Computed values

At the PET-MAD-S 1.6 (machine-learned potential) level, ZrNb₂CN₂ [I4mm] shows a shear modulus (Hill average) of 137.5 GPa, a Young's modulus (Hill average) of 346.8 GPa, an elastic constant C11 of 429.2 GPa, an elastic constant C12 of 228.8 GPa, an elastic constant C13 of 98.23 GPa and an elastic constant C33 of 472.2 GPa.